Computed values

We ran ωB97M(2) with measured sublimation enthalpies and rev-vdW-DF2's formation energy of the solid on the reaction Ru(tmm)(CO)3(g) + 6 AlH3(N(CH3)3)(g) → RuAl6(s) + CH3C(CH2)CH3(g) + 6 N(CH3)3(g) + 3 CO(g) + 8 H2(g) (tmm: trimethylenemethane) (remark: the same calculation in ωB97M-V missed its lab check) and found that its reaction enthalpy at 298 K is -0.37 eV.
We ran ωB97M(2) with measured sublimation enthalpies on the reaction Rh(hfac)(CO)2(g) + 15/2 H2O2(g) → Rh(s) + 2 CF2O(g) + 5 CO2(g) + 7 H2O(g) + 2 HF(g) (hfac: hexafluoroacetylacetonate) (remark: the same calculation in ωB97M-V missed its lab check) and found that its reaction enthalpy at 298 K is -26.12 eV.